Task: estimate the r2SCAN meta-GGA result for La3Ni4Zn4 in No. 71.
Answer: CIE L* 82, a* (CIELAB colour) 0.00, colour coordinate b* 2 and C* 2

Q: What does r2SCAN meta-GGA give for Ga5Rh3Sr2 in No. 72?
A: The ε1 at 633 nm is -6.5 and the imaginary part of the relative permittivity at 633 nm is 15.

Task: estimate the r2SCAN+U shifted to the HSE06 gap result for FeGe2O6Zn in No. 15.
Answer: n(589 nm) at 39° from c 1.95, refractive index along the b axis at 589 nm 1.95 and refractive index at 589 nm for light polarized at 51° to a 1.99

Q: What does r2SCAN meta-GGA give for PPrS in No. 62?
A: The occupation n_5d per Pr atom is 1.9, the occupation n_3p per P atom is 3.5, the occupation n_3p per S atom is 4.7 and the DOS-weighted average of E − E_VBM over occupied S 3p states is -2.61 eV.

Q: What does r2SCAN shifted to the HSE06 gap give for MgS14Sn2Y6 in No. 143?
A: The direct absorption edge (α = 1 μm⁻¹) is 3.00 eV, the calculated E_onset − Eg is 0.15 eV, the direct absorption edge (α = 10 μm⁻¹) is 3.62 eV, the absorption coefficient at 589 nm from direct transitions is 0.00 per μm and the ideal solar cell efficiency η (thickness L = 0.5 μm, direct absorption) is 4.6 %.

Task: estimate the r2SCAN+rVV10 result for C16H8Cl3Cu2N4S4Se4 in No. 2.
Answer: Im ε_inter at ħω = 3 eV 1.4 and Im ε_inter at ħω = 5 eV 3.6

Q: What does r2SCAN+rVV10 give for BaPTe3 in P21/c?
A: The calculated Eg is 1.4 eV.

Task: estimate the r2SCAN+rVV10 result for the 121Sb Mössbauer resonance in CaI6SbTl in No. 149.
Answer: antimony isomer shift referenced to InSb -8.47 mm/s, e²qQ for Sb 0.08 mm/s, principal component of the electric field gradient at the antimony site -0.171 ×10²¹ V/m² and EFG asymmetry parameter η at the Sb site 0.00